First-principles data

## wurtzite GaN, N-on-Ga antisite, charge +1, spin 1/2, about C3v symmetry, nucleus: Ga with 4 N at 1.95 to 1.97 Å, 5.57 Å from the atom with the most spin
HSE06 results
remark: the isotropic part lacks core polarization
smallest-magnitude principal value of the ⁶⁹Ga hyperfine tensor: -2.80 MHz
intermediate-magnitude principal value of the ⁶⁹Ga hyperfine tensor: -3.37 MHz
principal value of A(⁶⁹Ga) with the greatest magnitude: -3.37 MHz

## beta-Ga2O3 [C2/m], C on O's site, charge +3, spin 1/2, on the O site with 3 Ga at a mean 1.91 Å, about C1 symmetry, nucleus: Ga with 5 O at 1.90 to 2.01 Å, 3.41 Å from the atom with the most spin
HSE06 results
remark: this charge is never the stable one; the isotropic part lacks core polarization
smallest-magnitude principal value of the ⁶⁹Ga hyperfine tensor: 15.3 MHz
intermediate-magnitude principal value of the ⁶⁹Ga hyperfine tensor: 15.6 MHz
principal value of A(⁶⁹Ga) with the greatest magnitude: 20.4 MHz